Simulation summary

reduced-density amorphous InGaZnO4 (ρ = 5.53 g cm⁻³), O atom (neighbours Zn at 1.89 Å (which has 4 O), Zn at 1.91 Å (4 O), In at 2.13 Å (6 O)), non-defective cell, melt-quench realization 8, spectrum broadened by 1 eV, photon energies calibrated using the experimental ZnO peak by r2SCAN with a full core hole (remark: such values missed their lab check; a learned potential made the glass) → oxygen K-edge XAS onset (0.25 Mb cross-section threshold) 531.37 eV, center of gravity of the O K-edge absorption from 528 to 548 eV 538.14 eV, energy of the 1st of 3 peaks in the oxygen K-edge X-ray absorption spectrum 533.5 eV, O K-edge absorption peak energy (2nd of 3 peaks) 535.9 eV, O K-edge XAS peak energy E_peak (3rd of 3) 538.6 eV